{"compound": "Ti3Sn", "space_group": "Pm-3m", "system": "Nb substituting for Sn, 1 in 8", "method": "r2SCAN-L", "remark": "doubtful: it includes the strain energy of another functional's geometry", "substitution energy [eV]": 1.0}
{"compound": "ordered Hf₀.₂Zr₀.₆Ti₀.₂N", "space_group": "I4mm, tetragonal", "system": "O(N) (next to 1 Hf, 1 Ti and 4 Zr), with 10% oxygen", "method": "r²SCAN", "lattice constant a [Å]": 3.192, "lattice constant c [Å]": 22.66, "mean distance from the doped site to its 6 nearest neighbours [Å]": 2.290, "change in volume per atom [%]": 0.053}
{"compound": "Mg₂Ru₂Sn", "space_group": "P4/mbm, tetragonal", "system": "(100)-oriented surface, t_film = 6.6 Å", "method": "MACE-MPA-0 (machine-learned potential)", "surface energy [J/m²]": 1.3}
{"compound": "Pb7STe6", "space_group": "P-1", "system": "neutral Pb vacancy (site 2 of 4), 28-atom cell, from the pure elements", "method": "r²SCAN", "formation energy [eV]": 2.3}
{"compound": "Pd₄Cu", "space_group": "I4/mmm, tetragonal", "system": "(110)-oriented surface, t_film = 7.7 Å", "method": "GGA-PBEsol", "density of states within about 0.2 eV of the Fermi level [states/eV per atom]": 1.626}
{"compound": "NiAgCu₂Al₆", "space_group": "Cm, monoclinic", "system": "(010)-oriented surface, t_film = 6.2 Å", "method": "HSE", "remark": "doubtful: it includes the strain energy of another functional's geometry", "surface energy [J/m²]": 1.2}
{"compound": "NiAu₂Sn₄", "space_group": "C2/m, monoclinic", "method": "GAM", "density of states within about 0.2 eV of the Fermi level [states/eV per atom]": 0.380}
{"compound": "LuAgSn", "space_group": "P63mc", "method": "r²SCAN", "density of states within about 0.2 eV of the Fermi level [states/eV per atom]": 0.138}